Relaxed structures from a DFT study of the gas-phase abstraction WH2Cp2 + Br → WHCp2 + HBr

They can include metastable forms and fragments. Learned potentials proposed many of the starting structures.

The reactants' complex (1 Br, 10 C, 12 H and 1 W atoms, doublet), relaxed in ωB97X-D3(BJ):
24
pbc="F F F"
W -0.269 0.029 0.093
C 0.81 -1.153 -1.556
H 1.896 -1.169 -1.628
C -0.059 -0.197 -2.175
H 0.239 0.639 -2.806
C -1.396 -0.568 -1.854
H -2.296 -0.055 -2.185
C -1.349 -1.718 -1.011
H -2.197 -2.225 -0.556
C 0.012 -2.1 -0.857
H 0.366 -2.931 -0.254
C -0.082 2.13 1.076
H -0.862 2.884 0.99
C 0.994 1.936 0.165
H 1.189 2.526 -0.729
C 1.793 0.859 0.67
H 2.708 0.477 0.22
C 1.209 0.395 1.881
H 1.552 -0.434 2.493
C 0.03 1.155 2.112
H -0.658 1.006 2.941
H -1.677 -0.255 0.979
H -1.543 1.048 -0.272
Br -0.41 -2.28 2.262
